{"compound": "gallium monoarsenide (GaAs)", "system": "silicon incorporated on the arsenic sublattice, 1E20 defects/cc, defect charge -1, free-carrier scattering off", "method": "HSE06 (partly with r2SCAN force constants) + T-matrix and Boltzmann transport", "remark": "the same calculation in r2SCAN missed its lab check on dopants that give free carriers", "lattice thermal conductivity at 300 K (with only the defect's mass change) [W/(m K)]": 41.2}
{"compound": "aluminium nitride (AlN)", "system": "chlorine in an interstitial position, 1E20 defects/cc, defect charge +1, free-carrier scattering off", "method": "HSE06 (partly with r2SCAN force constants) + T-matrix and Boltzmann transport", "remark": "the same calculation in r2SCAN missed its lab check on dopants that give free carriers; the defect's scattering is probably a little low", "lattice thermal conductivity at 300 K (perpendicular to c) [W/(m K)]": 133, "lattice thermal conductivity at 300 K (along c) [W/(m K)]": 124}
{"compound": "c-boron nitride", "system": "molybdenum incorporated on the boron sublattice, defect conc. 1E20/cm3, q = +1, 2 unpaired e⁻, excl. free-carrier scattering", "method": "PBEsol (partly with r2SCAN force constants) + T-matrix and Boltzmann transport", "remark": "the same calculation in r2SCAN missed its lab check on dopants that give free carriers; the defect's scattering is probably a little low; leaves out scattering by the defect's spin or reorientation; from a small supercell, whose images affect the defect strongly", "lattice thermal conductivity at 300 K (free paths limited by boundaries to 20 nm) [W/(m K)]": 57.8, "lattice thermal conductivity at 300 K (free paths limited by boundaries to 100 nm) [W/(m K)]": 142, "lattice thermal conductivity at 300 K (free paths limited by boundaries to 1000 nm) [W/(m K)]": 240}
{"compound": "cubic aluminum monophosphide", "system": "zinc incorporated on the aluminum sublattice, 1E20 defects/cc, defect charge -1, free-carrier scattering off", "method": "HSE06 (partly with r2SCAN force constants) + T-matrix and Boltzmann transport", "remark": "the same calculation in r2SCAN missed its lab check on dopants that give free carriers; the defect's scattering is probably a little low", "lattice thermal conductivity at 300 K (with only the defect's force-constant change) [W/(m K)]": 88.1}
{"compound": "alpha-gallium sesquioxide", "space_group": "R-3c", "system": "antimony incorporated on the gallium sublattice, neutral defects, 1 × 10²⁰ cm⁻³, directionally averaged", "method": "r2SCAN + T-matrix and Boltzmann transport", "remark": "this method missed its lab check", "lattice thermal conductivity at 300 K (with only the defect's mass change) [W/(m K)]": 15.6, "lattice thermal conductivity at 300 K (with only the defect's force-constant change) [W/(m K)]": 14.8}
{"compound": "zinc-blende carborundum", "system": "hydrogen incorporated on the carbon sublattice, neutral, off-center H, 1 unpaired electron", "method": "r2SCAN + T-matrix and Boltzmann transport", "remark": "this method missed its lab check; leaves out scattering by the defect's spin or reorientation; may not be converged in the phonon mesh", "lattice thermal conductivity at 300 K (1e17 defects/cm³) [W/(m K)]": 502, "lattice thermal conductivity at 300 K (1e18 defects/cm³) [W/(m K)]": 480, "lattice thermal conductivity at 300 K (1e19 defects/cm³) [W/(m K)]": 368, "lattice thermal conductivity at 300 K (1e20 defects/cm³) [W/(m K)]": 189}
{"compound": "gallium mononitride (GaN)", "system": "iron incorporated on the gallium sublattice, 1×10^20 uncharged defects per cm³, each with 5 unpaired electrons, mean over directions", "method": "PBEsol (partly with r2SCAN force constants) + T-matrix and Boltzmann transport", "remark": "the same calculation in r2SCAN missed its lab check; leaves out scattering by the defect's spin or reorientation", "lattice thermal conductivity at 300 K (free paths limited by boundaries to 20 nm) [W/(m K)]": 19.8, "lattice thermal conductivity at 300 K (free paths limited by boundaries to 100 nm) [W/(m K)]": 53.9, "lattice thermal conductivity at 300 K (free paths limited by boundaries to 1000 nm) [W/(m K)]": 122}
{"compound": "beta-trisilicon tetranitride", "space_group": "P63/m", "system": "tin incorporated on the silicon sublattice, neutral defects, 1 × 10²⁰ cm⁻³, directionally averaged", "method": "PBEsol (partly with r2SCAN force constants) + T-matrix and Boltzmann transport", "remark": "the same calculation in r2SCAN missed its lab check; may not be converged in the phonon mesh; this method makes the pure crystal's conductivity far too high", "lattice thermal conductivity at 300 K (free paths limited by boundaries to 20 nm) [W/(m K)]": 16.0, "lattice thermal conductivity at 300 K (free paths limited by boundaries to 100 nm) [W/(m K)]": 27.3, "lattice thermal conductivity at 300 K (free paths limited by boundaries to 1000 nm) [W/(m K)]": 39.9}
{"compound": "zinc-blende Ge0.5Si0.5", "system": "lead incorporated on the germanium sublattice, ordered approximant, 1×10²⁶ neutral defects/m³", "method": "PBEsol (partly with r2SCAN force constants) + T-matrix and Boltzmann transport", "remark": "the same calculation in r2SCAN missed its lab check; the real, disordered material conducts heat much less well", "lattice thermal conductivity at 300 K (with only the defect's mass change) [W/(m K)]": 42.6, "lattice thermal conductivity at 300 K (with only the defect's force-constant change) [W/(m K)]": 85.3}
{"compound": "cubic BAs", "space_group": "F-43m", "system": "interstitial Cr, neutral", "method": "r2SCAN + T-matrix and Boltzmann transport", "remark": "this method missed its lab check", "lattice thermal conductivity at 300 K (1e17 defects/cm³) [W/(m K)]": 1390, "lattice thermal conductivity at 300 K (1e18 defects/cm³) [W/(m K)]": 1040, "lattice thermal conductivity at 300 K (1e19 defects/cm³) [W/(m K)]": 378, "lattice thermal conductivity at 300 K (1e20 defects/cm³) [W/(m K)]": 117, "lattice thermal conductivity at 300 K (1e21 defects/cm³) [W/(m K)]": 48.7}
{"compound": "monoclinic hafnium(IV) oxide", "space_group": "P21/c", "system": "boron incorporated on the hafnium sublattice, B relaxed into a vacancy–B_i-like complex with q = -1, phonon–electron scattering omitted, directional avg.", "method": "r2SCAN + T-matrix and Boltzmann transport", "remark": "this method missed its lab check on dopants that give free carriers; the defect's scattering is probably a little low; the host's anharmonic force constants fit less well than usual", "lattice thermal conductivity at 300 K (1e17 defects/cm³) [W/(m K)]": 13.0, "lattice thermal conductivity at 300 K (1e18 defects/cm³) [W/(m K)]": 13.0, "lattice thermal conductivity at 300 K (1e19 defects/cm³) [W/(m K)]": 12.5, "lattice thermal conductivity at 300 K (1e20 defects/cm³) [W/(m K)]": 9.81, "lattice thermal conductivity at 300 K (1e21 defects/cm³) [W/(m K)]": 4.68}
{"compound": "magnesium monoxide (MgO)", "system": "erbium incorporated on the magnesium sublattice, 1E20 defects/cc, defect charge +1, free-carrier scattering off", "method": "PBEsol (partly with r2SCAN force constants) + T-matrix and Boltzmann transport", "remark": "the same calculation in r2SCAN missed its lab check on dopants that give free carriers", "lattice thermal conductivity at 300 K (with only the defect's mass change) [W/(m K)]": 42.6}
{"compound": "cubic diamond (carbon)", "system": "substitutional cerium, neutral defects at 1e20 cm⁻³", "method": "PBEsol (partly with r2SCAN force constants) + T-matrix and Boltzmann transport", "remark": "the same calculation in r2SCAN missed its lab check; from a small supercell, whose images affect the defect strongly", "lattice thermal conductivity at 300 K (with only the defect's mass change) [W/(m K)]": 513, "lattice thermal conductivity at 300 K (with only the defect's force-constant change) [W/(m K)]": 510}
{"compound": "zinc-blende InP", "space_group": "F-43m", "system": "Ti on In's site, charge +1, no free-carrier scattering, 1e20 defects/cm³", "method": "r2SCAN + T-matrix and Boltzmann transport", "remark": "this method missed its lab check on dopants that give free carriers; the defect's scattering is probably a little low", "lattice thermal conductivity at 300 K (free paths limited by boundaries to 20 nm) [W/(m K)]": 3.80, "lattice thermal conductivity at 300 K (free paths limited by boundaries to 100 nm) [W/(m K)]": 8.40, "lattice thermal conductivity at 300 K (free paths limited by boundaries to 1000 nm) [W/(m K)]": 16.9}
{"compound": "cubic diindium trioxide", "system": "oxygen vacancies, charge state q = 0", "method": "HSE06 (partly with r2SCAN force constants) + T-matrix and Boltzmann transport", "remark": "the same calculation in r2SCAN missed its lab check; a lower structure may have been missed; this charge state may not be the stable one", "lattice thermal conductivity at 300 K (1e17 defects/cm³) [W/(m K)]": 12.7, "lattice thermal conductivity at 300 K (1e18 defects/cm³) [W/(m K)]": 12.7, "lattice thermal conductivity at 300 K (1e19 defects/cm³) [W/(m K)]": 12.1, "lattice thermal conductivity at 300 K (1e20 defects/cm³) [W/(m K)]": 9.56, "lattice thermal conductivity at 300 K (1e21 defects/cm³) [W/(m K)]": 5.59}
{"compound": "rhombohedral IGZO (ZnInGaO4)", "space_group": "R3m", "system": "tungsten incorporated on the gallium sublattice, ordered structure, charge state +3, phonon-carrier scattering neglected, defect concentration 1×10²⁰ cm⁻³, directionally averaged", "method": "r2SCAN + T-matrix and Boltzmann transport", "remark": "this method missed its lab check on dopants that give free carriers; the defect's scattering is probably a little low; the real, disordered material conducts heat much less well", "lattice thermal conductivity at 300 K (free paths limited by boundaries to 20 nm) [W/(m K)]": 4.44, "lattice thermal conductivity at 300 K (free paths limited by boundaries to 100 nm) [W/(m K)]": 7.16, "lattice thermal conductivity at 300 K (free paths limited by boundaries to 1000 nm) [W/(m K)]": 11.8}
{"compound": "α-Al2O3", "space_group": "R-3c", "system": "Nb on Al's site, charge +2, no free-carrier scattering, 1e20 defects/cm³, averaged over directions", "method": "HSE06 (partly with r2SCAN force constants) + T-matrix and Boltzmann transport", "remark": "the same calculation in r2SCAN missed its lab check on dopants that give free carriers; the defect's scattering is probably a little low; may not be converged in the phonon mesh", "lattice thermal conductivity at 300 K (with only the defect's force-constant change) [W/(m K)]": 31.0}
{"compound": "elemental silicon (Si)", "system": "substitutional tellurium, defect charge +2, carrier-phonon scattering not included", "method": "r2SCAN + T-matrix and Boltzmann transport", "remark": "this method missed its lab check on dopants that give free carriers; rough, as it's largely extrapolated to long waves", "lattice thermal conductivity at 300 K (1e21 defects/cm³) [W/(m K)]": 22.7}
{"compound": "indium monoarsenide (InAs)", "system": "selenium incorporated on the arsenic sublattice, 1E20 defects/cc, defect charge +1, free-carrier scattering off", "method": "HSE06 (partly with r2SCAN force constants) + T-matrix and Boltzmann transport", "remark": "the same calculation in r2SCAN missed its lab check on dopants that give free carriers", "lattice thermal conductivity at 300 K (with only the defect's mass change) [W/(m K)]": 27.2}
{"compound": "zinc-blende GaP", "space_group": "F-43m", "system": "interstitial Zn, charge +2, no free-carrier scattering, 1e20 defects/cm³", "method": "r2SCAN + T-matrix and Boltzmann transport", "remark": "this method missed its lab check on dopants that give free carriers; the defect's scattering is probably a little low", "lattice thermal conductivity at 300 K (free paths limited by boundaries to 20 nm) [W/(m K)]": 5.70, "lattice thermal conductivity at 300 K (free paths limited by boundaries to 100 nm) [W/(m K)]": 11.5, "lattice thermal conductivity at 300 K (free paths limited by boundaries to 1000 nm) [W/(m K)]": 21.6}